Computed values

formula	symmetry	functional	density of states within about 0.4 eV of the Fermi level [states/eV per atom]
NdRh6Ge4	P-6m2	TPSS	0.423
C8H8O2Te2	P-1	rVV10	0.099
AgAlSe2	Amm2	mBEEF	0.131
Sr6TaSe8	Fm-3m	WC	0.457